C14H10CuN2O8 in P-1 / DFT-HSE06 / theoretical smallest direct band-gap energy Eg,dir 3.03 eV